Simulation summary

PBEsol ΔSCF on r2SCAN geometries run on zinc-blende Si0.5Ge0.5, antimony-fluorine pair (Sb_Si–F_i), an ordered alloy, charge 0, atom: Ge with 3 Si at 2.39 to 2.41 Å, 1 Sb at 2.63 Å and 1 F at 3.06 Å, 2.6 Å from the defect (remark: such values missed their lab check; one k-point can split like atoms by about 0.3 eV) finished: core-level Ge 2p binding-energy shift (relative to the perfect crystal) = 0.18 eV
TASK on r2SCAN+rVV10 geometries run on wurtzite Al0.86B0.14N(0001) film sandwiched between Ta-terminated TaN(111) electrodes under short-circuit conditions, 8 cation monolayers, zigzag-chain minority-cation order, rs-TaN epitaxially strained to the film, single-domain state (remark: the same calculation in r2SCAN+rVV10 missed its lab check; an interface reacted; includes any change in the interface's bonding) finished: change in the electron barrier on polarization switching (pointing away from the electrode minus toward it) = -0.09 eV
r2SCAN+rVV10//rev-vdW-DF2 run on SiCl3F* → SiCl2F* + Cl* on the Si/Ti-terminated C54-TiSi2(131) surface (lattice parameters a < b < c) (remark: the same calculation in rev-vdW-DF2 missed its lab check) finished: activation barrier from the adsorbed reactant = 0.32 eV, energy of the transition state relative to the gas-phase reactant = -0.48 eV
r2SCAN+rVV10 run on H-passivated Si(001)-2×1, band of the bend of SiH bonded to two Si and Sn (the lower in wavenumber of 2 such; one mode per cell) at the reacting site after the step H* + H* → H2(g) (at neighbouring atoms of two dimers in one row (Si-H and Sn-H)), lateral cell size 2.4 nm² (remark: not checked against measurements; the product may have lower forms) finished: infrared intensity (per cell, field normal to the surface) = 0.0 km/mol